DFT results

Formula & Symmetry & Functional & Volume [A^3/atom] \\
\hline
Mg$_{5}$ZrTa$_{3}$ & C2 & PBEsol & 20 \\